Formula & Symmetry & Functional & Calculated direct band gap [eV] \\
\hline
Na2CdGeO4 & I-42m & HSE06 hybrid DFT & 3.89 \\